crystal & symmetry & system & functional & remark & result \\
\hline
gaseous V(OiPr)2⁺ & - & triplet, cation of: diisopropoxovanadium & ωB97X-D3(BJ) & - & Hirshfeld partial charge on vanadium 0.92 e; Hirshfeld charge on each isopropoxo ligand 0.04 e; Hirshfeld spin on V 2.11; Hirshfeld spin population on each isopropoxo ligand -0.05 \\
amorphous indium gallium zinc oxide with an atomic ratio of In:Ga:Zn = 1:1:4 & - & In atom (neighbours O at 2.04, 2.14, 2.15, 2.18 and 2.19 Å; nearest metal Zn at 3.13 Å), pristine, quenched model 3 & r2SCAN ΔSCF & not checked against measurements; a learned potential made the glass & EB(In 3d) − ⟨EB(In 3d, defect-free film)⟩ -0.22 eV \\
amorphous Ta2O5 with 4.7 OH/nm² & - & reaction O-H* + TaCl5 → O-TaCl4* + HCl (first ligand exchange), periodic surface cell, 1.27 nm² & rev-vdW-DF2//r2SCAN+rVV10 & not checked against measurements; one patch of a glass that a learned potential made; other bonds change too & reactant adsorption energy (negative if bound) -2.26 eV; reaction energy ΔE, separated reactants → separated products -1.35 eV; reaction energy to the adsorbed product state, referenced to the separated reactants, before desorption -1.81 eV; E_des of the gaseous product 0.46 eV \\
an isolated pair of neutral Ga and W atoms & - & lowest electronic state found, relative to the separate atoms & scalar-relativistic MP2 & not checked against measurements & potential energy of interaction with the atoms 0.9 Å apart 271.7 eV \\
tetragonal (P42/nmc) Hf0.5Zr0.5O2 with Er on 6.25% of the cation sites and compensating vacancies on 1.56% of the O sites & - & clamped to the polar phase's (001) plane at +2% biaxial strain, in its own lowest orientation, one quasi-random Hf15Zr15Er2O63 cell & r2SCAN+rVV10 & the tetragonal cell is distorted, and is tetragonal only on average & effective coordination of Er atoms 6.7; d_mean(Er), bond length 2.263 Å; effective coordination of Hf atoms 6.4; d_mean(Hf), bond length 2.115 Å; effective coordination of Zr atoms 6.4; d_mean(Zr), bond length 2.129 Å \\
NH3 on O-precovered Ru(0001) (11.8 O/nm²) & - & cell cross-section 1.02 nm^2 & optB88-vdW//rev-vdW-DF2 & the same calculation in rev-vdW-DF2 missed its lab check on clean surfaces & adsorption energy (negative values indicate binding) -1.68 eV; E_ads − E_ads(clean surface), positive if weaker -0.52 eV \\
the gas-phase dissociative electron attachment e⁻ + SiH3(OtBu) → SiH3⁻ + OtBu & - & - & CCSD(T)//ωB97X-D3(BJ) & not checked against measurements & thermodynamic threshold energy at 0 K 3.42 eV \\
gas-phase abstraction Ru(CH2CHCHCH2)(PhEt) + CH3 → Ru(cyclo[C(CH2CH2)CHCHCHCHCH])(CH2CHCHCH2) + CH4 & - & PhEt: ethylbenzene & PBE0-D3(BJ)//ωB97X-D3(BJ) & the same calculation in ωB97M-V missed its lab check on transition metals' reaction enthalpies & ΔH of reaction at 298 K -18.3 kJ/mol \\
oxygen interstitial in an asymmetric Σ27 CSL boundary of fcc rhodium, misorientation angle 35.4°, boundary planes (1 -4 1)/(-11 -4 5) & - & site 104 of 146, sorted from most to least stable with an ML potential, 1.09 solute atoms nm⁻² & RPBE & not checked against measurements & segregation energy relative to the most stable bulk Rh site (negative = bound) -0.59 eV \\
SiH2(NEt2)2 adsorbed on bare W(110) & - & non-dissociative adsorption, θ = 0.67 nm⁻² & r2SCAN+rVV10 & at best metastable, as a reacted form is lower in r2SCAN+rVV10 & deformation energy of the substrate 0.20 eV; energy cost of distorting the adsorbate from its free geometry to its adsorbed geometry 2.03 eV; adsorbate-surface interaction energy relative to the deformed fragments -6.25 eV; nonlocal dispersion contribution to the adsorption energy -1.02 eV \\
amorphous Al2O3 with 7.2 OH/nm² & - & MoOF4 adsorbed on a full inhibitor layer of (dimethylamino)trimethylsilane (bound by SiMe3(NMe2) + H* → SiC3H9* + C2H7N; 2.7 per nm²), surface cell area 1.11 nm², p = 10 Pa & transition-state theory on rev-vdW-DF2//r2SCAN+rVV10 & not checked against measurements; one patch of a glass that a learned potential made; the slab has a lower form; with estimated vibrations & log10 of the fractional coverage of physisorbed or chemisorbed intact molecules in equilibrium with the gas at 400 °C, not counting reactions -10.0 \\
monoclinic zirconia & P21/c, monoclinic & C_O-H_i complex, charge -1, on the O site with 4 Zr at 2.15 to 2.27 Å, atom: Zr with 6 O at 2.04 to 2.34 Å, 1 C at 2.19 Å and 1 H at 2.22 Å, 2.2 Å from the defect & PBEsol ΔSCF on r2SCAN geometries & such values missed their lab check, which had only other elements & binding-energy shift of the Zr 3d photoemission peak from its position in the defect-free material -0.92 eV \\
reaction SiI* → I* + Si* on Ni/Si-terminated NiSi(010) (axes b < a < c) & - & - & harmonic transition-state theory on rev-vdW-DF2 & this method missed its lab check on barriers; the saddle is mainly another motion than the bond's breaking & log10 of the forward rate constant in s⁻¹ at 200 °C 9.3; log10 of the forward rate constant in s⁻¹ at 300 °C 9.8; log10 of the forward rate constant in s⁻¹ at 400 °C 10.2; log10 of the site-normalized backward rate constant in s⁻¹ at unit coverages, 300 °C 8.2 \\
wurtzite gallium nitride & - & O_N-V_Ga complex, charge -2, Cs symmetry, local vibrational mode: the only one, in a phonon gap & HSE06 at r2SCAN's lattice & its lab check passed, but had no case like this & ν_harm 358 cm^-1 \\
substitutional Hf on one Si site 3.2 Å below the Si-terminated Mo3Si(110) surface & - & - & rev-vdW-DF2 & this method missed its lab check on pure metals & substitution energy of Hf for Si relative to bulk Hf and bulk Si 1.76 eV \\
the gas-phase ion-pair formation e⁻ + InH(OMe) → In(OMe)⁺ + H⁻ + e⁻ & - & - & r2SCAN-D4//ωB97X-D3(BJ) & not checked against measurements & thermodynamic threshold energy at 0 K 8.57 eV \\
bilayer of a-Al2O3 on top of a-In3GaZn2O8 & - & model's 5 Al atoms bonded to six O in the amorphous Al2O3 in a stack & PBEsol on HSE06 geometries & atoms' shifts narrowly missed their lab check; one small model of the interface; the frozen core made Al's shifts 12% off in test molecules & mean initial-state Al 2p BE shift vs. the mean line inside the a-Al2O3 0.10 eV; lower end of the range of initial-state Al 2p binding energy shifts from the average line inside the amorphous Al2O3 -0.21 eV; maximum Al 2p binding-energy shift in the initial-state approximation, referenced to the mean in the amorphous Al2O3 interior 0.58 eV \\
H interstitial in low-density amorphous InGaZnO4 (5.53 g/cm³) & - & structure 4, 168 atoms per cell, EF = EC, μ = ½E(H2) & HSE06 (relaxed in HSE06) & a learned potential made the glass; the activation energy is too high, to judge by measurements; corrected for the glass's own relaxation & formation plus migration energy for long-range diffusion, from the lowest-energy site, charge state +1 0.35 eV \\
polar dissociation of an isolated InCl2(PH3) molecule to InCl2⁻ and PH3⁺ by electron impact & - & - & ωB97M-V//ωB97X-D3(BJ) & not checked against measurements & thermodynamic threshold energy at 0 K 6.96 eV \\
Si(100)-(2×1), with one H on each dimer atom & - & HfCl4 adsorbed on a full inhibitor layer of butylphosphonic acid (bound by BuPO3H2 + H* → PC4H10O3* + H2; 5.1 per nm²), 1.18 nm² cell & transition-state theory on HSE06-D3(BJ)//r2SCAN+rVV10 & not checked against measurements; with estimated vibrations & Arrhenius Ea for molecular desorption at 250 °C 0.47 eV; 150 °C rate constant for desorption as the intact molecule, as log10(k/s⁻¹) 10.9; 250 °C rate constant for desorption as the intact molecule, as log10(k/s⁻¹) 12.0; 350 °C rate constant for desorption as the intact molecule, as log10(k/s⁻¹) 12.7 \\
AlN(0001) with 3/4 ML NH2 and 1/4 ML NH3 on the top-layer Al atoms & - & HfI4 adsorbed, simulation cell cross-section 1.00 nm² & transition-state theory on HSE06-D3(BJ)//r2SCAN+rVV10 & not checked against measurements; the polar slab has an unscreened field & Arrhenius Ea for molecular desorption at 250 °C 2.23 eV; 150 °C rate constant for desorption as the intact molecule, as log10(k/s⁻¹) -7.2; 250 °C rate constant for desorption as the intact molecule, as log10(k/s⁻¹) -2.1; 350 °C rate constant for desorption as the intact molecule, as log10(k/s⁻¹) 1.3; 450 °C rate constant for desorption as the intact molecule, as log10(k/s⁻¹) 3.8 \\
TiN (100), bare & - & reaction [CO2]H* + RuO4 → [CO2]ORuO2(OH)* at a full inhibitor layer of HCOOH (bound by HCOOH → CHO2* + ½ H2; 5.6 per nm²), surface cell area 1.78 nm², p = 10 Pa & transition-state theory on optB88-vdW//r2SCAN+rVV10 & not checked against measurements; its electronic state is in doubt; with estimated vibrations & log10 kr (reverse reaction, kr in s⁻¹) at 250 °C -4.7; log10 of the reaction probability per surface collision at 250 °C -2.6 \\
stepped Mo(321) with one Mo atom at a depth of 0.7 Å replaced by Sn & - & - & rev-vdW-DF2 & run without spin, though it may be magnetic & z(Sn) − z(top atoms of clean surface) -0.12 Å; off-site displacement of Sn 0.65 Å; minimum Sn–Mo interatomic distance 2.80 Å; q_Bader(Sn) -0.14 e; maximum host-atom displacement 0.10 Å \\
gas-phase reaction Ti(SiH3)(NMe2)3 → Ti(NMe2)3 + SiH3 & - & - & a collision-limit estimate on ωB97M-V//PBE0-D3(BJ) & not checked against measurements & upper-limit estimate of log10(k∞ / s⁻¹) at T = 200 °C -7.4; upper-limit estimate of log10(k∞ / s⁻¹) at T = 300 °C -2.9; upper-limit estimate of log10(k∞ / s⁻¹) at T = 400 °C 0.3 \\